platinum dialuminide (PtAl2) (Fm-3m), bromine trapped by the aluminum vacancy, Br with 4 Pt and 6 Al neighbors, including Al vacancy formation, chemical potentials from gaseous Br2 for Br and the pure element for Al
functional: RPBE on rescaled r2SCAN geometries
remark: not checked against measurements
solution energy without ZPE correction: 2.59 eV
impurity solution energy after r2SCAN zero-point correction: 2.60 eV

tetragonal germania, N–As defect pair (N_O–As_Ge), ground-state structure at each charge state q
functional: DD-r2SCAN
remark: the supercell may bias an open shell's anisotropy; not checked against measurements
P_min (q = +1, E_F at VBM), lowest principal value of the elastic dipole tensor P_ij (P > 0 for expansion): -2.3 eV
P_2 (principal elastic dipole components ordered P_1 ≤ P_2 ≤ P_3, positive = expansive), q = +1, E_F = E_VBM: 2.0 eV
elastic dipole tensor, max. principal value (q = +1, E_F at VBM, > 0 for expansion): 5.7 eV